Calculated properties

| Crystal | Symmetry | System | Theory | Remark | Result |
|---|---|---|---|---|---|
| zinc-blende Si0.5Ge0.5 | - | substitutional W impurity at the Si site, an ordered alloy, charge 0, spin 1, about Td symmetry, nucleus: W with 4 Ge at 2.48 to 2.49 Å, part of the defect and with the most spin | DD-PBE0 on HSE06 geometries | - | net unpaired spin inside the atomic Voronoi polyhedron 1.647 electrons |
| gas-phase addition of GeH4 to RuO4 to form RuO2(GeH3O)(OH) | - | - | ωB97X-D3(BJ) | - | ΔS‡ (298 K, 1 bar, singlet path, vs. separated reactants) -123.7 J/(mol K); zero-point energy of the singlet transition state relative to the separated reactants 0.5 kJ mol⁻¹ |
| gas-phase formation of Sn(OH)4 and CH4 from Sn(CH3)(OH)3 and H2O by protonolysis | - | - | CCSD(T)//ωB97X-D3(BJ) | the same calculation in ωB97M-V missed its lab check on activation energies; its basis overbinds saddles with such heavy atoms, so the barrier is probably too low | enthalpy barrier at 298 K with respect to the free reactants on the singlet potential energy surface 129.2 kJ mol⁻¹ |
| monoclinic HfO2 | P21/c | Zr on Hf's site next to interstitial N, charge 0, spin 1/2, about C1 symmetry, nucleus: Hf with 7 O at 2.07 to 2.29 Å and 1 N at 2.21 Å, 2.21 Å from the atom with the most spin | r2SCAN on HSE06 geometries | this charge is never the stable one; the isotropic part lacks core polarization | A_iso(¹⁷⁷Hf) -12.7 MHz; axial part (A∥ − A_iso)/2 of the ¹⁷⁷Hf hyperfine tensor -0.24 MHz |
| arsenic substituting for a threefold-coordinated silicon atom bonded to three nitrogen atoms close to the interface of SiO2 on Si3N4 | - | 6.8 angstroms inside the Si3N4 (amorphous) from interface 1 | DFT-HSE06 | one site in one model | net magnetic moment (spin only) in charge state +2 0.00 μB; minimum bond length at the As atom (As–N bond), charge state +2 1.732 Å; IAO partial charge on As (charge state +2) 1.69 e |
| bare MgO (100) substrate | - | Zr atom (bonded to 4 N, and to O of the surface) of intact adsorbed Zr(NMe2)4, at a coverage of 0.71/nm² | r2SCAN ΔSCF on r2SCAN+rVV10 geometries | its lab check passed, but had no case like this; its calibration, in a metal, may not carry over; less sure for a transition metal in a compound | Zr 3d5/2 core ionization energy (relative to the vacuum level of the surface with no adsorbate, calibrated using one experimental peak) 185.10 eV |
| the reaction SiH2I2* → SiH2I* + I* on Si-terminated TaSi2(10-12) precovered with 3.9 N(CH3)2 per nm² | - | 1.53 nm² cell | r2SCAN+rVV10//rev-vdW-DF2 | not checked against measurements; an adsorbed state may be short-lived; it may split as it lands; the surface itself rearranges; the layer rearranges into a higher form than its reference, and a lower one may exist | reaction energy for separately adsorbed reactants and products -0.86 eV |
| Rh deposition reaction RhH(PF3)4 (g) + 9/2 O3 (g) → Rh (s) + 4 POF3 (g) + 9/2 O2 (g) + 1/2 H2O (g) | - | - | RPBE//rev-vdW-DF2 | this method missed its lab check, putting depositions too far uphill | electronic energy change of the reaction, ΔE -16.58 eV; thermodynamic driving force as ΔG of reaction at 200 °C, each gas at 1 bar -18.71 eV; thermodynamic driving force as ΔG of reaction at 300 °C, each gas at 1 bar -19.17 eV; thermodynamic driving force as ΔG of reaction at 400 °C, each gas at 1 bar -19.61 eV |
| amorphous oxide of Ga and Zn in the atomic ratio 2:1 | - | O atom (of a hydroxyl; neighbours Ga at 1.92 Å (which has 4 O), Ga at 1.94 Å (5 O); H at 0.990 Å; 0.99 Å from the defect) at interstitial H (charge +1; as a hydroxyl; nearest metals Ga at 2.4 Å, Ga at 2.4 Å, Ga at 2.6 Å, Ga at 2.9 Å and Ga at 2.9 Å) | HSE06 ΔSCF on r2SCAN geometries | a learned potential made the glass; includes a lasting rearrangement of the glass; without the cell's charged background, about 0.2 eV higher per unit of positive charge | O 1s binding energy relative to the average for oxygen in the defect-free film 1.43 eV |
| amorphous SiOₓ with x = 1.75 (modelled as Si40O70) | - | one He atom, at one cell's bottleneck, in a ring of 8 Si and 7 O atoms, centred 2.25 Å from the nearest atom of the undisturbed glass, closest contact He to O 2.35 Å | rev-vdW-DF2 on r2SCAN+rVV10 geometries | not checked against measurements; the glass is a bond-switching model | activation energy of permeability (peak of the lowest-barrier path across the glass, gas-phase reference) 0.26 eV; overall diffusion barrier along the optimal minimum-energy path (MEP) through the glass, referenced to the lowest-energy site 0.32 eV |
| an O vacancy with 2 N in place of 2 O beside it near the interface of amorphous HfO2 on amorphous InGa3Zn2O8 | - | 0.2 Å into the amorphous HfO2 from interface 1 | TASK | one site in one model; shallow levels aren't counted; includes a wider rearrangement of the stack; the defect moves or rebonds away from this site; a nearby site is lower; a lower state of another sort isn't counted | lowest-formation-energy charge state with the Fermi level at the valence band edge of amorphous InGa3Zn2O8 5 e |
| the reaction MoCp(CO)2(NO)* → MoCp(CO)2* + NO* on Mo(321) precovered with 6.6 CO per nm² | - | 1.67 nm² cell | optB88-vdW//rev-vdW-DF2 | the same calculation in rev-vdW-DF2 missed its lab check on clean surfaces' barriers; the saddle has no imaginary mode on a rigid slab; the layer rearranges into a higher form than its reference, and a lower one may exist; the clean surface's value is doubtful | ΔΔE_TS (covered − clean, each vs. gas phase) 1.44 eV |
| the reaction RuCl2(CO)3* + AlCl3* → RuCl(CO)3* + AlCl4* on Al/Ru-terminated RuAl(110) | - | - | r2SCAN+rVV10//rev-vdW-DF2 | the same calculation in rev-vdW-DF2 missed its lab check; a much lower path may exist; the slab's lower magnetic state isn't used | activation energy relative to the separately adsorbed reactants 2.01 eV |
| the gas-phase protolysis SiF3NH2 + NH3 → SiF2(NH2)2 + HF | - | - | PBE0-D3(BJ)//ωB97X-D3(BJ) | - | ΔH_rxn at 298 K 67.5 kJ mol⁻¹ |
| amorphous In-Ga-Zn oxide (In:Ga:Zn = 1:3:2) | - | Zn atom (bonded to 4 O; 3.81 Å from the defect) (the lower in shift of 2 such) at an O vacancy (charge 0; the missing O was bonded to 2 Ga and 1 Zn; nearest metals Ga at 1.5 Å, Ga at 1.6 Å, Zn at 1.9 Å, Ga at 3.5 Å and Zn at 3.5 Å) | DFT-r2SCAN | not checked against measurements; a learned potential made the glass; with the core hole its sign may differ | Zn 1s XPS binding energy shift (initial-state approximation) referenced to the mean of all Zn sites in the defect-free film 0.16 eV; Zn 1s BE shift (initial state only, same atom, defective minus pristine) -0.03 eV |
| wurtzite aluminium nitride | P63mc | H–Be defect pair (H(i)–Be(Al)), lowest formation energy configuration for each q | DFT-r2SCAN | the pair may not be bound; not checked against measurements | relaxation volume (charge state -2, electron reservoir at the VBM) 0.6 Å³; relaxation volume in charge state -2 with the Fermi level at the conduction band minimum -12.9 Å³; slope of defect formation energy vs. (001) biaxial tensile strain, charge state -2, Fermi level at VBM -169 meV/%; strain derivative of the defect formation energy for uniaxial stress along [100] (tensile strain positive), charge state -2, EF at the VBM, minimum over defect orientations -63 meV/%; max ∂E_form/∂ε for [100] uniaxial stress, tension positive, maximum taken over orientations, charge state q = -2, εF = VBM -59 meV/% |
| amorphous In-Zn oxide (In:Zn = 1:3) | - | O atom (bonded to 2 In and 2 Zn; to 1 In and 3 Zn without the defect; 2.99 Å from the defect) at interstitial H (charge +1; as a hydroxyl; nearest metals Zn at 2.3 Å, Zn at 2.5 Å, In at 2.6 Å, In at 2.9 Å and Zn at 2.9 Å) | DFT-r2SCAN | such values missed their lab check; a learned potential made the glass; includes a lasting rearrangement of the glass | nuclear quadrupole coupling constant C_Q of ¹⁷O -1.65 MHz; quadrupolar asymmetry parameter ηQ 0.04 |
| titanium trialuminide (TiAl3) | I4/mmm | V_Ti–He complex | PBEsol on rescaled r2SCAN geometries | not checked against measurements | log10 of the vacancy concentration per host atom required to trap 50% of the He at 100 °C -32.6; log10 of the vacancy concentration per host atom required to trap 50% of the He at 400 °C -18.3; log10 of the vacancy concentration per host atom required to trap 50% of the He at 800 °C -11.7 |
| elementary step CH3OH* → CH2OH* + H* on O-covered Ru(10-15) with 8.9 preadsorbed O atoms per nm² | - | 1.35 nm² of surface per periodic cell | RPBE//rev-vdW-DF2 | not checked against measurements; the search may have missed a lower arrangement of the layer | reaction energy for separately adsorbed reactants and products 0.79 eV |
| wurtzite GaN | P63mc | Li on Ga's site next to S on N's site, net spin 1 μB at charge 0 and 0 μB at charge -1 | DD-r2SCAN | - | offset ΔQ of the potential energy curve minima for charge states 0 and -1 1.83 amu^½ Å; largest atom displacement on changing charge state, 0/-1 0.16 Å |
| non-crystalline In–Ga–Zn oxide with [In]:[Ga]:[Zn] = 2:3:1 | - | In atom (bonded to 5 O; 3.18 Å from the defect) at interstitial H (charge -1; as H on metal; nearest metals In at 1.8 Å, In at 2.1 Å, Ga at 2.7 Å, Ga at 2.8 Å and In at 3.2 Å) | LAK on r2SCAN geometries | such values missed their lab check, which had only other elements; a learned potential made the glass; the structure isn't a minimum in HSE06; usually not the lowest form at this charge; includes a lasting rearrangement of the glass | ¹¹⁵In quadrupole coupling C_Q (eQV_zz/h) 253 MHz |
| zinc-blende GaAs | F-43m | Ti on Ga's site, charge -1, 2 unpaired electrons, no free-carrier scattering, 1e20 defects/cm³ | r2SCAN + T-matrix and Boltzmann transport | this method missed its lab check on dopants that give free carriers; leaves out scattering by the defect's spin or reorientation | average defect scattering rate of 0.5 THz phonons from mass contrast alone 0.0011 ns⁻¹; average defect scattering rate of 1 THz phonons from mass contrast alone 0.020 ns⁻¹; average defect scattering rate of 1.5 THz phonons from mass contrast alone 0.15 ns⁻¹; average defect scattering rate of 2 THz phonons from mass contrast alone 1.0 ns⁻¹; average defect scattering rate of 3 THz phonons from mass contrast alone 5.4 ns⁻¹; average defect scattering rate of 4 THz phonons from mass contrast alone 0.88 ns⁻¹ |
| bare TiN (100) substrate | - | surface N atom (bonded to 5 Ti, and to Si of the adsorbate; level with the adsorbate-free surface's top heavy atom) beside intact adsorbed SiH3(NMe2), at a coverage of 0.86/nm² | r2SCAN on r2SCAN+rVV10 geometries | - | ground-state Bader charge of N -2.03 e; Bader charge on N in the core-hole state, including the charge of the hole -1.63 e |
| rhombohedral molybdenum(IV) sulfide | - | C at an interstitial site | r2SCAN+rVV10 | - | shortest C–S bond length, q = -1 1.66 Å; shortest C–S bond length, q = -2 1.68 Å |